{"formula": "β-Si3N4(0001) (6.0 NH2/nm², 6.0 NH/nm²)", "case": "surface N atom (bonded to 2 Si, and to In of the adsorbate; 1.5 Å below the adsorbate-free surface's top heavy atom) beside the adsorbed product of the step N-InMe2* + NH3 → N-InMe(NH2)* + CH4 (earlier: InMe3 binds at N-H and loses Me as CH4), adsorbed at an areal density of 0.67/nm²", "xc": "PBEsol ΔSCF on r²SCAN+rVV10 geometries", "remark": "its lab check passed, but had no case like this; the product may have lower forms", "N 1s core ionization energy (relative to the vacuum level of the surface with no adsorbate, calibrated using one experimental peak) [eV]": 400.01, "nitrogen 1s core-electron binding energy shift (ΔCEBE) from the same level in the substrate [eV]": -0.55}